Relaxed structures from a DFT study of an O vacancy near the interface of amorphous Al2O3 on bixbyite In2O3(001)

They can include metastable forms and reference structures, such as a clean host or a free molecule. Learned potentials proposed many of the starting structures, and made any amorphous part.

A periodic cell (Al44In48O137), relaxed in HSE06:
229
Lattice="10.1571 0 0 0 10.1571 0 0 0 26.5713" pbc="T T T"
O 1.895 4.421 0.164
O 6.402 3.841 0.3
O 3.838 9.376 0.366
In 2.64 7.684 0.949
In 0.071 4.889 1.029
In 0.208 9.777 1.089
In 7.862 2.598 1.169
In 2.683 2.752 1.212
In 7.63 7.702 1.161
In 5.243 0.474 1.285
In 5.388 5.322 1.365
O 9.296 1.184 2.126
O 1.172 6.366 2.121
O 6.309 9.018 2.134
O 4.148 3.965 2.268
O 4.001 6.715 2.341
O 1.702 9.093 2.432
O 8.742 4.096 2.483
O 9.07 8.611 2.487
O 3.631 1.284 2.562
O 6.816 6.301 2.551
O 6.47 1.636 2.657
O 1.353 3.585 2.656
In 2.629 5.185 3.326
In 7.819 0.068 3.352
In 9.973 2.638 3.69
In 0.481 7.705 3.656
In 5.507 7.714 3.68
In 4.894 2.617 3.78
In 2.643 0.11 4.003
In 7.805 5.183 4.08
O 1.34 1.673 4.844
O 6.432 3.643 4.821
O 9.106 6.774 4.819
O 4 8.689 4.762
O 8.738 1.24 4.879
O 3.647 4.1 4.925
O 1.722 6.322 4.878
O 6.778 9.146 4.862
O 6.319 6.401 5.242
O 1.244 9.077 5.219
O 4.081 1.295 5.293
O 9.207 4 5.269
In 0.149 0.472 6.234
In 2.679 2.678 6.242
In 7.769 2.668 6.235
In 5.212 4.87 6.243
In 0.154 5.56 6.238
In 2.668 7.751 6.222
In 7.749 7.751 6.221
In 5.222 9.938 6.216
O 6.333 1.34 7.183
O 1.269 4.032 7.217
O 4.095 6.419 7.201
O 9.173 9.101 7.179
O 3.637 9.185 7.547
O 1.709 1.266 7.591
O 9.115 1.711 7.646
O 6.798 4.108 7.558
O 8.732 6.346 7.561
O 1.332 6.798 7.648
O 6.406 8.735 7.625
O 4.024 3.649 7.681
In 7.748 0.156 8.406
In 2.686 5.233 8.442
In 0.492 2.697 8.771
In 5.576 2.7 8.781
In 4.858 7.785 8.756
In 9.952 7.78 8.764
In 2.682 0.164 9.11
In 7.765 5.245 9.096
O 6.417 6.828 9.838
O 6.797 1.293 9.936
O 4.016 1.737 9.934
O 9.12 3.674 9.873
O 1.329 8.763 9.883
O 8.727 9.214 9.929
O 1.707 4.132 9.985
O 3.634 6.39 9.966
O 6.369 4.075 10.304
O 9.193 6.44 10.329
O 4.09 9.161 10.313
O 1.259 1.372 10.354
In 5.196 0.547 11.322
In 2.681 2.7 11.347
In 7.79 2.73 11.28
In 0.146 4.898 11.307
In 5.257 5.625 11.287
In 2.685 7.836 11.301
In 7.729 7.805 11.278
In 0.121 10.011 11.296
O 4.134 4.064 12.168
O 6.296 9.161 12.216
O 9.183 1.395 12.367
O 1.24 6.451 12.351
O 6.421 1.836 12.619
O 8.762 4.144 12.646
O 6.807 6.388 12.605
O 9.1 8.791 12.627
O 1.689 9.218 12.644
O 4.036 6.901 12.682
O 3.625 1.342 12.842
O 1.367 3.679 12.753
In 7.683 0.163 13.411
In 2.742 5.299 13.392
In 4.93 2.776 13.839
In 0.403 7.78 13.792
In 9.994 2.768 13.921
In 5.515 7.781 13.928
In 7.889 5.344 14.159
In 2.553 0.105 14.269
O 3.876 4.315 14.817
O 8.933 7.015 14.868
O 6.989 8.994 14.85
O 4.17 9.116 14.979
O 1.07 1.464 15.075
O 6.735 3.617 15.066
O 8.682 1.165 15.181
O 5.804 1.311 15.188
O 2.167 6.33 15.245
O 6.127 6.19 15.254
O 9.37 4.2 15.356
O 1.11 8.962 15.403
Al 7.265 2.049 15.778
Al 8.004 8.113 15.921
Al 4.768 0.222 16.066
Al 10.15 0.22 16.078
Al 6.02 4.765 16.236
O 3.337 1.231 16.278
Al 3.101 4.989 16.29
O 1.641 3.936 16.427
Al 1.912 2.154 16.744
Al 0.084 4.812 16.748
Al 1.731 7.344 16.668
O 9.145 9.095 16.887
O 4.643 4.125 17.141
O 0.182 6.543 17.21
O 7.054 7.669 17.331
O 7.469 4.915 17.37
O 0.614 1.142 17.518
O 7.334 2.124 17.543
O 5.621 10 17.528
O 3.007 6.239 17.609
O 1.462 8.58 17.968
Al 9.866 8.16 18.31
Al 8.015 3.533 18.418
O 9.791 4.011 18.37
Al 7.496 6.356 18.37
O 2.417 2.857 18.511
Al 5.871 8.435 18.49
Al 4.146 3.26 18.588
Al 6.518 0.9 18.7
O 4.177 8.21 18.945
O 6.01 6.567 19.25
Al 0.736 0.76 19.255
Al 3.712 6.429 19.325
Al 2.579 8.787 19.306
O 4.998 1.86 19.367
O 8.82 6.992 19.389
Al 1.1 3.631 19.476
O 6.838 9.47 19.55
O 9.747 9.563 19.575
O 2.424 0.322 19.731
O 6.9 3.955 19.696
O 4.213 4.618 19.691
O 7.705 1.504 20.027
O 2.153 7.29 20.114
O 0.263 2.219 20.188
O 1.844 4.765 20.625
Al 5.898 5.337 20.582
Al 8.249 9.892 20.617
Al 3.91 1.038 20.766
Al 6.475 2.61 20.904
O 4.35 6.359 21.187
Al 8.545 6.851 21.199
O 3.061 2.459 21.496
Al 3.607 4.249 21.485
Al 1.632 6.358 21.503
Al 9.259 2.314 21.6
O 5.52 1.275 21.719
O 7.277 5.757 21.655
O 7.962 8.444 21.732
O 3.689 9.541 21.724
O 5.426 3.982 21.774
O 10.043 6.207 21.939
O 9.151 0.582 22.005
O 7.745 3.021 22.097
Al 4.221 7.798 22.242
O 0.171 3.415 22.547
O 2.498 7.328 22.785
O 1.462 0.92 22.935
Al 1.851 2.789 22.875
Al 6.851 4.287 23.06
O 2.763 4.44 23.067
Al 6.819 8.384 23.169
Al 2.916 10.13 23.183
Al 9.919 5.006 23.327
Al 10.125 0.051 23.373
Al 5.685 1.231 23.461
O 0.136 8.542 23.919
O 6.857 10.086 23.944
O 4.071 0.917 24.122
O 8.35 4.821 24.077
O 6.011 5.554 24.065
O 6.119 2.777 24.179
O 7.857 7.562 24.384
O 0.894 5.809 24.461
Al 1.783 7.609 24.484
O 2.54 9.262 24.622
O 1.622 2.951 24.651
O 9.445 0.993 24.772
Al 2.331 4.656 24.988
Al 4.745 6.043 25.143
Al 7.441 5.99 25.123
Al 7.865 0.322 25.364
O 3.149 6.729 25.426
Al 9.429 7.841 25.364
O 4.139 4.412 25.522
Al 0.415 2.144 25.613
Al 5.297 3.071 25.709
Al 3.199 0.375 25.756
O 6.013 6.596 26.335
O 0.875 8.033 26.299
O 8.603 9.165 26.343
O 8.76 6.384 26.44
O 6.863 1.143 26.502
O 4.172 1.861 26.48
O 1.54 1.06 26.567
O 9.526 3.148 26.558

A periodic cell (Al88In96O275, charge +2), relaxed in HSE06:
459
Lattice="10.1571 10.1571 0 -10.1571 10.1571 0 0 0 26.5713" pbc="T T T"
O -0.671 3.324 0.04
O -1.373 16.605 -0.002
O 1.757 4.209 0.144
O 1.577 11.357 0.15
O 1.933 14.518 0.138
O -3.761 3.975 0.215
O -3.777 14.106 0.229
O -6.328 9.506 0.358
O 3.916 9.475 0.382
In -7.451 7.787 0.991
In 2.719 7.819 1.05
In 0.234 9.847 1.109
In -2.271 12.838 1.125
In 0.14 15.075 1.058
In -2.322 2.74 1.195
In 0.059 4.969 1.176
In -2.527 7.753 1.159
In 7.694 7.801 1.244
In -9.931 10.001 1.166
In -4.859 10.706 1.247
In 2.717 2.741 1.337
In -4.79 5.452 1.302
In 5.326 10.736 1.253
In 2.723 12.927 1.268
In -4.7 15.56 1.432
O 1.262 6.413 2.142
O -3.831 9.094 2.13
O -0.857 11.407 2.115
O 1.225 16.608 2.09
O -0.846 1.329 2.173
O 6.35 9.105 2.154
O 4.184 14.208 2.247
O -5.982 14.191 2.261
O -6.131 6.801 2.371
O 4.061 6.785 2.395
O -8.439 9.195 2.386
O -1.058 8.663 2.484
O 1.732 9.162 2.456
O -1.408 14.303 2.464
O -1.038 18.895 2.53
O -1.424 4.169 2.553
O -3.344 6.357 2.552
O -6.475 11.471 2.588
O 3.696 11.495 2.561
O -3.663 11.88 2.62
O -3.288 16.539 2.589
O 1.375 3.663 2.715
O 6.496 11.896 2.66
O 1.362 13.832 2.666
In -2.324 10.286 3.341
In 2.669 15.407 3.335
In 2.681 5.249 3.384
In 7.825 10.323 3.388
In -4.618 7.775 3.693
In 0.496 7.76 3.676
In 5.547 7.789 3.723
In -0.169 12.84 3.686
In 0.502 17.913 3.655
In -0.172 2.719 3.757
In -5.218 12.819 3.799
In 4.912 12.85 3.79
In -7.479 10.311 4.036
In 2.683 10.326 4.023
In -2.373 5.248 4.118
In -2.321 15.379 4.098
O 1.363 1.709 4.849
O -1.037 6.822 4.82
O -6.143 8.732 4.768
O 4.015 8.741 4.781
O 1.359 11.873 4.83
O -3.693 13.845 4.825
O 6.44 13.846 4.847
O -1.028 16.974 4.813
O 3.686 4.133 4.931
O 1.732 6.373 4.898
O -3.359 9.198 4.859
O 6.799 9.204 4.882
O -1.4 11.44 4.873
O 8.754 11.452 4.91
O 3.656 14.301 4.924
O 1.735 16.528 4.866
O -8.894 9.116 5.199
O 1.264 9.123 5.223
O -0.956 4.052 5.307
O 6.343 6.441 5.257
O -3.834 6.453 5.261
O -6.046 11.495 5.301
O 4.101 11.503 5.296
O -0.927 14.191 5.263
In 0.163 0.496 6.242
In -7.475 7.779 6.225
In -2.392 7.796 6.23
In 2.676 7.793 6.242
In 7.769 7.783 6.234
In -4.917 9.97 6.231
In 5.228 9.979 6.24
In 0.162 10.664 6.233
In -2.367 12.855 6.242
In 2.685 12.87 6.246
In 0.171 15.75 6.237
In -2.383 2.707 6.267
In 2.702 2.707 6.254
In 0.161 5.601 6.256
In -4.917 15.066 6.263
In 5.217 15.065 6.26
O 1.284 4.054 7.203
O -6.063 6.444 7.203
O 4.102 6.448 7.199
O -0.967 9.133 7.183
O -3.804 11.526 7.185
O 6.341 11.526 7.195
O 1.271 14.213 7.219
O -0.963 19.276 7.18
O -6.511 9.208 7.544
O -3.369 4.133 7.566
O -1.424 6.375 7.557
O -3.743 8.764 7.63
O 6.415 8.758 7.632
O 3.647 9.214 7.559
O -8.434 11.438 7.585
O 1.718 11.447 7.591
O -1.031 11.893 7.644
O -3.343 14.284 7.559
O -1.414 16.516 7.56
O 1.342 16.979 7.64
O -1.035 1.72 7.653
O 1.341 6.825 7.661
O -6.114 13.832 7.683
O 4.022 13.829 7.683
In 2.693 5.247 8.439
In -2.394 10.335 8.411
In 7.759 10.325 8.411
In 2.68 15.404 8.446
In 0.503 2.705 8.76
In -5.295 7.8 8.755
In -0.206 7.796 8.771
In 4.869 7.797 8.76
In -4.573 12.865 8.783
In 0.5 12.866 8.779
In 5.561 12.864 8.784
In -0.203 17.939 8.767
In -2.398 5.258 9.09
In -7.477 10.319 9.109
In 2.673 10.33 9.117
In -2.376 15.402 9.101
O -1.051 3.669 9.837
O -3.75 6.829 9.826
O 6.421 6.821 9.831
O 1.327 8.774 9.894
O -1.429 9.223 9.934
O 8.724 9.206 9.929
O -3.358 11.45 9.942
O 6.782 11.44 9.935
O -6.134 11.883 9.917
O 4.01 11.89 9.938
O -1.036 13.825 9.884
O 1.33 18.913 9.882
O 1.714 4.122 9.964
O 3.645 6.388 9.959
O 1.708 14.29 9.994
O 3.629 16.546 9.96
O 1.253 1.358 10.344
O -3.802 4.068 10.295
O -0.98 6.443 10.313
O -6.072 9.153 10.315
O 4.082 9.154 10.316
O -3.779 14.225 10.302
O -0.957 16.591 10.334
O 1.249 11.525 10.365
In -2.389 2.712 11.256
In 0.124 4.878 11.259
In -4.918 5.609 11.267
In 5.253 5.606 11.273
In -7.479 7.821 11.298
In -2.435 7.806 11.264
In 2.68 7.824 11.291
In 7.724 7.786 11.273
In 0.118 10.001 11.315
In -4.956 10.692 11.315
In 5.19 10.685 11.318
In -7.474 12.83 11.323
In -2.369 12.875 11.288
In 0.143 15.042 11.319
In 0.117 20.152 11.289
In 2.672 12.845 11.351
O -3.864 9.148 12.22
O 6.279 9.127 12.216
O -6.02 14.189 12.15
O 4.131 14.195 12.173
O -1 1.363 12.344
O 1.227 6.429 12.267
O -0.98 11.532 12.39
O 1.237 16.585 12.366
O -1.426 4.123 12.58
O -3.369 6.378 12.57
O -1.063 8.772 12.633
O -8.486 9.192 12.643
O -3.734 11.975 12.632
O 6.414 11.956 12.621
O -3.364 16.522 12.6
O -1.07 18.93 12.626
O 1.339 3.641 12.699
O -6.132 6.876 12.668
O 4.017 6.866 12.676
O 1.671 9.171 12.68
O -1.4 14.281 12.65
O -6.527 11.459 12.82
O 3.607 11.461 12.843
O 1.368 13.814 12.774
In 2.709 5.254 13.3
In -2.485 10.293 13.432
In 7.664 10.276 13.405
In 2.755 15.435 13.396
In -0.188 2.719 13.845
In 0.391 7.704 13.765
In -5.242 12.877 13.846
In 4.912 12.879 13.83
In 0.378 17.912 13.783
In 5.506 7.746 13.913
In -4.639 7.753 13.898
In -0.163 12.89 13.922
In -2.311 5.314 14.095
In -2.302 15.465 14.151
In -7.579 10.207 14.251
In 2.557 10.213 14.276
O 3.743 4.205 14.774
O -1.267 6.988 14.828
O 3.91 14.453 14.829
O -3.192 8.972 14.878
O 6.966 8.962 14.869
O -1.254 17.139 14.852
O 1.053 1.425 15.021
O -3.465 3.551 15.039
O -5.983 9.032 14.971
O 4.139 9.024 14.989
O 1.933 6.227 15.115
O 1.046 11.536 15.078
O -3.474 13.746 15.103
O -0.837 4.171 15.218
O -4.034 6.163 15.212
O 6.085 6.152 15.243
O -1.487 11.291 15.214
O 8.661 11.279 15.178
O -4.337 11.408 15.202
O 5.759 11.377 15.197
O -0.835 14.305 15.35
O 2.186 16.422 15.262
O 1.114 19.063 15.411
O 1.096 8.863 15.471
Al 7.216 12.138 15.744
Al -2.903 12.183 15.796
Al -2.185 8.054 15.926
Al 7.992 8.076 15.926
Al -0.018 0.178 16.04
Al -5.353 10.278 16.056
Al -0.046 10.335 16.085
Al 4.751 10.268 16.088
O -6.803 11.305 16.144
Al -4.227 4.723 16.155
Al 2.973 4.928 16.169
O 3.314 11.285 16.269
Al -4.153 14.922 16.267
Al 3.058 15.066 16.297
O 1.605 14.001 16.389
O 1.542 3.879 16.493
Al 1.563 7.326 16.546
Al 1.943 2.064 16.624
Al -0.038 4.8 16.611
Al 1.904 12.224 16.733
Al 0.071 14.926 16.708
Al 1.721 17.446 16.659
O -1.04 9.054 16.904
O -1.005 19.214 16.882
O 0.035 6.503 17.14
O 4.602 14.226 17.13
O -5.568 14.32 17.147
O 0.148 16.666 17.154
O -2.815 4.88 17.338
O 2.876 6.24 17.369
O -3.123 7.625 17.358
O 7.059 7.619 17.35
O -2.709 15.052 17.395
O 0.678 1.071 17.464
O 0.621 11.205 17.537
O 7.212 12.192 17.513
O -4.611 9.93 17.6
O 5.49 9.863 17.622
O -2.85 12.243 17.572
O 2.857 16.257 17.664
O 1.52 18.651 18.015
O -0.551 3.865 18.118
O 1.429 8.34 18.121
Al -2.284 3.472 18.328
Al -0.366 8.13 18.339
O -0.382 14.114 18.327
Al -0.241 18.295 18.291
O 2.491 2.697 18.398
Al -2.635 6.3 18.364
Al -2.156 13.664 18.418
Al -2.539 16.499 18.38
O 2.432 12.938 18.473
Al -4.308 8.328 18.587
Al 5.87 8.294 18.59
Al -6.004 13.415 18.591
Al 4.152 13.359 18.577
Al -3.651 11.004 18.72
Al 6.47 10.98 18.696
Al 0.998 3.532 18.97
O 4.124 7.883 19.006
O -6.01 7.993 19.006
Al 3.196 6.148 19.083
Al -9.315 10.88 19.197
Al 2.624 8.739 19.318
Al 0.728 10.863 19.282
O -3.956 6.614 19.43
O 6.286 6.647 19.443
O -1.302 6.936 19.417
Al -7.549 8.71 19.391
O -5.124 12.046 19.403
O 5.014 11.974 19.396
Al 1.098 13.745 19.379
Al 3.385 16.393 19.41
O -1.176 17.089 19.376
O -0.342 19.727 19.516
O 1.539 5.094 19.562
O -3.342 9.444 19.6
O 6.864 9.443 19.566
O -0.442 9.526 19.605
O -3.25 3.922 19.705
O 4.104 4.684 19.691
O 2.429 10.413 19.717
O -3.22 14.112 19.735
O 4.285 14.731 19.666
O -7.653 10.434 19.783
O 0.329 2.234 20.018
O 7.765 11.662 20
O -2.425 11.622 20.072
O 0.295 12.352 20.19
O 1.907 14.988 20.34
O 2.116 17.472 20.343
O 2.327 7.266 20.508
Al 8.344 9.893 20.526
Al -4.251 5.306 20.596
Al -1.922 9.854 20.676
Al -4.069 15.596 20.701
Al 3.961 11.145 20.805
Al -6.189 11.233 20.782
Al 6.463 12.74 20.916
Al -3.617 12.753 20.935
Al 1.341 5.852 21.117
O -5.899 6.26 21.242
Al -1.709 6.808 21.203
Al -1.435 16.908 21.163
Al -0.952 2.344 21.353
Al 3.669 14.364 21.429
Al 3.883 4.387 21.497
O 3.12 12.61 21.468
O -6.95 12.762 21.505
O 4.61 6.231 21.552
O 8.213 8.401 21.623
O 3.852 9.463 21.572
Al -0.881 12.394 21.607
O -2.904 5.685 21.748
Al 3.688 7.674 21.699
O 5.577 11.381 21.742
O -2.667 15.839 21.749
Al 1.742 16.288 21.699
O -2.3 8.39 21.791
O -6.4 9.502 21.799
O -4.606 11.419 21.757
O -4.592 14.131 21.795
O 5.433 14.1 21.791
O -0.179 6.153 21.892
O 9.224 10.803 21.939
O -0.941 10.665 22.049
O -0.023 16.254 22.034
O -2.405 2.976 22.079
O 2.331 4.839 22.208
Al -6.138 7.728 22.223
O -2.364 13.115 22.159
O 0.131 3.48 22.278
Al 1.794 2.932 22.609
O 0.185 13.468 22.583
O 1.641 10.933 22.81
O -8.579 11.251 22.846
Al 1.861 12.819 22.779
O 2.542 14.738 22.782
O 2.444 17.483 22.945
Al -3.196 4.247 23.074
Al -3.193 14.443 23.119
O 2.831 7.908 23.176
Al 3.013 9.768 23.248
Al -7.214 10.188 23.196
Al -0.129 4.995 23.337
Al 8.128 8.745 23.314
Al 0.047 0.437 23.397
Al -3.2 8.332 23.36
Al 0.126 10.19 23.41
Al -0.183 15.075 23.412
O -4.896 7.724 23.502
Al 5.82 11.279 23.478
Al -4.408 11.375 23.501
O -0.335 19.116 23.897
O 0.148 8.515 23.959
O -3.231 10.058 23.987
O 7.206 10.149 23.952
O -1.641 4.723 24.126
O 4.297 10.673 24.126
O -4.079 15.742 24.108
O -3.965 5.359 24.229
O -6.022 11.037 24.166
O -4.023 12.949 24.184
O 6.144 12.858 24.163
O -1.745 14.927 24.194
O 1.606 3.322 24.379
O 0.99 5.935 24.442
O -2.186 7.429 24.453
O 0.98 15.897 24.535
O -2.149 17.641 24.479
O -7.813 9.408 24.607
O 1.777 13.029 24.572
Al 1.793 7.791 24.674
Al 1.985 17.748 24.675
O -0.568 1.348 24.804
O -0.582 11.17 24.79
Al -5.247 6.352 24.938
O 2.263 9.556 24.863
Al 2.345 14.74 24.986
Al 2.283 4.885 25.196
Al -2.58 5.837 25.242
Al 4.784 6.089 25.162
O 4.114 14.762 25.243
Al -2.673 16.122 25.221
O 4.054 4.458 25.277
Al -0.684 7.811 25.422
Al -2.18 10.522 25.374
Al 8.088 10.699 25.431
Al -0.68 18.06 25.492
O 3.158 6.742 25.585
O -6.799 6.97 25.602
Al 0.516 12.354 25.645
Al 5.277 13.444 25.567
Al 0.56 2.547 25.658
Al -4.9 13.323 25.658
Al -6.971 10.638 25.758
Al 3.281 10.647 25.771
O 0.95 18.131 26.156
O -4.04 6.706 26.325
O -1.51 9.175 26.34
O 6.018 6.644 26.36
O 0.898 8.021 26.382
O 8.76 9.314 26.404
O 4.214 12.156 26.375
O -1.313 6.361 26.541
O -3.21 11.348 26.485
O -8.569 11.428 26.536
O -5.966 12.126 26.478
O -0.59 13.381 26.513
O 6.984 11.361 26.559
